First-principles data

[harmonic transition-state theory on optB88-vdW//rev-vdW-DF2] elementary step cyclo[C(CH2CH3)CH2CH2CHCHCH]* → cyclo[C(CH2CH3)CH2CHCHCHCH]* + H* on the Ru(0001) surface (remark: the same calculation in rev-vdW-DF2 missed its lab check on barriers): log10(k_1/s⁻¹), forward step, T = 200 °C = 12.9, log10(k_1/s⁻¹), forward step, T = 300 °C = 12.8, log10(k_1/s⁻¹), forward step, T = 400 °C = 12.8, log10 of the site-normalized backward rate constant in s⁻¹ at unit coverages, 300 °C = 5.7, log10 of the reactive sticking coefficient at 300 °C = 0.0
[harmonic transition-state theory on rev-vdW-DF2] the reaction Hf(NH)I2* → HfNI2* + H* on Hf/N-terminated HfN(100) (remark: this method missed its lab check on barriers; the program warned about an electronic state; the barrier may be too low, as DFT didn't follow the whole path): log10(k_1/s⁻¹), forward step, T = 200 °C = 3.7, log10(k_1/s⁻¹), forward step, T = 300 °C = 5.3, log10(k_1/s⁻¹), forward step, T = 400 °C = 6.4, log10 of the site-normalized backward rate constant in s⁻¹ at unit coverages, 300 °C = 4.9
[harmonic transition-state theory on r²SCAN+rVV10//rev-vdW-DF2] the reaction NCH2CH2N* → NCH2CHN* + H* on Al/Ni-terminated NiAl(110) (remark: the same calculation in rev-vdW-DF2 missed its lab check on barriers): log10(k_1/s⁻¹), forward step, T = 200 °C = 5.2, log10(k_1/s⁻¹), forward step, T = 300 °C = 6.6, log10(k_1/s⁻¹), forward step, T = 400 °C = 7.6, log10 of the site-normalized backward rate constant in s⁻¹ at unit coverages, 300 °C = 7.3
[harmonic transition-state theory on rev-vdW-DF2] cyclo[CCH2CHCHCHCHCHCH]* to cyclo[CCHCHCHCHCHCHCH]* + H* over Al-terminated θ-CuAl2(001) (remark: this method missed its lab check on barriers): log10(k_1/s⁻¹), forward step, T = 200 °C = 3.1, log10(k_1/s⁻¹), forward step, T = 300 °C = 5.0, log10(k_1/s⁻¹), forward step, T = 400 °C = 6.3, log10 of the site-normalized backward rate constant in s⁻¹ at unit coverages, 300 °C = 6.4
[harmonic transition-state theory on r²SCAN+rVV10//rev-vdW-DF2] loss of one F atom from adsorbed Al(C2H5)F2 to the surface, forming Al(C2H5)F* and F*, on Al-terminated RuAl(100) (remark: the same calculation in rev-vdW-DF2 missed its lab check on barriers): log10(k_1/s⁻¹), forward step, T = 200 °C = -0.3, log10(k_1/s⁻¹), forward step, T = 300 °C = 2.1, log10(k_1/s⁻¹), forward step, T = 400 °C = 3.8, log10 of the site-normalized backward rate constant in s⁻¹ at unit coverages, 300 °C = 10.3, log10 of the reactive sticking coefficient at 300 °C = 0.0
[harmonic transition-state theory on rev-vdW-DF2] COH* → CO* + H* on Al/Rh-terminated RhAl(110) (remark: this method missed its lab check on barriers): log10(k_1/s⁻¹), forward step, T = 200 °C = 6.2, log10(k_1/s⁻¹), forward step, T = 300 °C = 7.4, log10(k_1/s⁻¹), forward step, T = 400 °C = 8.3, log10 of the site-normalized backward rate constant in s⁻¹ at unit coverages, 300 °C = -7.4
[harmonic transition-state theory on optB88-vdW//rev-vdW-DF2] elementary step NH(ads) + O(ads) → OH(ads) + N(ads) on Ir(211) (remark: the same calculation in rev-vdW-DF2 missed its lab check on barriers): log10 of the site-normalized forward rate constant in s⁻¹ at unit coverages, 200 °C = 0.7, log10 of the site-normalized forward rate constant in s⁻¹ at unit coverages, 300 °C = 2.7, log10 of the site-normalized forward rate constant in s⁻¹ at unit coverages, 400 °C = 4.1, log10 of the site-normalized backward rate constant in s⁻¹ at unit coverages, 300 °C = 4.2
[harmonic transition-state theory on r²SCAN+rVV10//rev-vdW-DF2] the reaction CH3C(O)O* + O* → CH2C(O)O* + OH* on Mo(111) (remark: the same calculation in rev-vdW-DF2 missed its lab check on barriers): log10 of the site-normalized forward rate constant in s⁻¹ at unit coverages, 200 °C = 6.1, log10 of the site-normalized forward rate constant in s⁻¹ at unit coverages, 300 °C = 7.0, log10 of the site-normalized forward rate constant in s⁻¹ at unit coverages, 400 °C = 7.7, log10 of the site-normalized backward rate constant in s⁻¹ at unit coverages, 300 °C = 9.4
[harmonic transition-state theory on rev-vdW-DF2] loss of one H atom from adsorbed C2H5 to the surface, forming C2H4* and H*, on Si-terminated CoSi2(111) (remark: this method missed its lab check on barriers; the barrier may be too low, as DFT didn't follow the whole path): log10(k_1/s⁻¹), forward step, T = 200 °C = -0.2, log10(k_1/s⁻¹), forward step, T = 300 °C = 1.9, log10(k_1/s⁻¹), forward step, T = 400 °C = 3.4, log10 of the site-normalized backward rate constant in s⁻¹ at unit coverages, 300 °C = 6.3
[harmonic transition-state theory on optB88-vdW//rev-vdW-DF2] the reaction Al(C2H5)2Cl* → Al(C2H5)Cl* + C2H5* on Al/Co-terminated CoAl(110) (remark: the same calculation in rev-vdW-DF2 missed its lab check on barriers): log10(k_1/s⁻¹), forward step, T = 200 °C = 11.3, log10(k_1/s⁻¹), forward step, T = 300 °C = 11.5, log10(k_1/s⁻¹), forward step, T = 400 °C = 11.6, log10 of the site-normalized backward rate constant in s⁻¹ at unit coverages, 300 °C = 7.9, log10 of the reactive sticking coefficient at 300 °C = 0.0
[harmonic transition-state theory on r²SCAN+rVV10//rev-vdW-DF2] CH3NHCH* dissociation to CH3NHC* + H* at the (0001) surface of cobalt (remark: the same calculation in rev-vdW-DF2 missed its lab check on barriers): log10(k_1/s⁻¹), forward step, T = 200 °C = 12.2, log10(k_1/s⁻¹), forward step, T = 300 °C = 12.5, log10(k_1/s⁻¹), forward step, T = 400 °C = 12.8, log10 of the site-normalized backward rate constant in s⁻¹ at unit coverages, 300 °C = 6.9
[harmonic transition-state theory on RPBE//rev-vdW-DF2] reaction Al(CH3CH(CH3)O)(N(CH3)2)* → Al(N(CH3)2)* + CH3CH(CH3)O* on Al-terminated Al3Ti(110): log10(k_1/s⁻¹), forward step, T = 200 °C = 1.4, log10(k_1/s⁻¹), forward step, T = 300 °C = 3.4, log10(k_1/s⁻¹), forward step, T = 400 °C = 4.8, log10 of the site-normalized backward rate constant in s⁻¹ at unit coverages, 300 °C = 9.1